Calculated properties

formula & space group & measured & theory & remark & formation enthalpy [eV per atom] \\
\hline
Pb3CdSn2Te6 & Amm2 & - & revTPSS & doubtful: it includes the strain energy of another functional's geometry & -0.33 \\
HfZr4TiN6 & Pm, monoclinic & - & DFT (r2SCAN) & doubtful: it includes the strain energy of another functional's geometry & -1.96 \\
orthorhombic NiGe & Pnma & - & DFT-PBEsol & - & -0.37 \\
NaMgVO4 & Cmcm & - & DFT-PBE & - & -2.59 \\
ordered Sc0.5Al0.5N & P3m1, trigonal & - & revPBE & - & -1.53 \\
ScPb2NbO6 & Amm2, orthorhombic & - & DFT-PBEsol & - & -2.39 \\
AuInSn3 & Cc, monoclinic & - & DFT (r2SCAN) & doubtful: it includes the strain energy of another functional's geometry & -0.02 \\
Li3TaSe2Te2 & Cc, monoclinic & - & DFT-PBEsol & - & -0.78 \\
ScY2Al2N5 & R3m, rhombohedral & - & MS2 & - & -1.36 \\
TiSi3O8 & C2, monoclinic & - & DFT-PBE & - & -2.76 \\
Eu2Fe15Ga2B3 & R-3m, rhombohedral & - & PBE+U & - & 0.00 \\
BaSrScTaO6 & P4/nmm & - & DFT-PBE & doubtful: it includes the strain energy of another functional's geometry & -3.18 \\
MgZn4O8 & F-43m, cubic & - & DFT (LDA) & doubtful: it includes the strain energy of another functional's geometry & -0.96 \\
Pb3ZrTi2O9 & Cmmm & - & DFT-PBEsol & - & -2.40 \\
MgCdZn2Te4 & P3m1, trigonal & - & AM05 & doubtful: it includes the strain energy of another functional's geometry & -0.49 \\
VO2 & I4/mmm & VO2 (II): formation enthalpy = -721 kJ/mol (298 K) & DFT (r2SCAN) & - & -2.55 \\